Simulation summary

ordered SnS₁.₅Te₀.₅ (space group C2), 0.5 GPa by B3PW91 => theoretical minimum direct energy gap 2.652 eV
ordered In₀.₇₅Al₀.₂₅P₀.₂₅As₀.₇₅ (space group P3m1) by PBE+D3 (remark: doubtful: the gap is so narrow that the bands may be crossed or inverted) => theoretical minimum direct energy gap 0.103 eV